First-principles data

Rb3LiBr4 [C2/m, monoclinic] was studied in BSE on r²SCAN, where its linear dichroism of the Li K edge equals 10.50 Mb and its depth of the Li K edge's first peak under the conduction band by the Bethe-Salpeter equation equals 0.7 eV.